DFT results

Q: What does r²SCAN+rVV10 give for La$_2$YHfAs$_4$ (lanthanum yttrium hafnium arsenide) (P2/m)?
A: The ρ × λ (worst axis) is 28.1 ×10⁻¹⁶ Ω m².